With LDA on PBEsol geometries, we obtain for randomly distributed Sb_Si substitutional defects in orthorhombic titanium disilicide [Fddd, no. 70] (2.9 per 100 lattice sites, or 4% of the Si sites) a density of states at the Fermi level of 0.36 states/(eV atom).